crystal, system, method, remark, Bader charge on H [e], H partial volume (approx.) [Å³], displacement of the most displaced host atom (O) [Å]
an extra H atom in amorphous Ti47N33O20, "in one cell, at the highest saddle of the easiest endless path, with nearby atoms Ti 1.74, N 2.31, O 2.32 Å away", r2SCAN meta-GGA, a learned potential made the glass, -0.45, 2.0, 0.40